DFT results

At the r2SCAN+rVV10 level, MoO2Cl2 adsorbed on a full inhibitor layer of aniline (bound by aniline + OH* → C6H6N* + H2O; 4.5 per nm²) on amorphous Al₂O₃ film surface with an areal OH density of 7.2/nm² (1.11 nm² surface unit cell) (remark: one patch of a glass that a learned potential made; the slab has a lower form) shows a d(Mo_mol···H_inh), shortest of 3.23 angstrom, a height of the precursor's Mo relative to the undisturbed layer's topmost non-H atom of 2.5 angstrom and a Q_Bader(adsorbate) of -0.03 e.
According to r2SCAN+rVV10, MoO2Cl2 adsorbed on a full inhibitor layer of acetic acid (bound by AcOH → C2H3O2* + ½ H2; 7.4 per nm²) on clean (110) facet of W (1.48 nm² surface unit cell) (remark: the adsorbed precursor is ionized, so this holds only at about one per cell) has a d(Mo_mol···H_inh), shortest of 3.01 angstrom, a height of the precursor's Mo relative to the undisturbed layer's topmost non-H atom of 3.2 angstrom and a Q_Bader(adsorbate) of -0.49 e.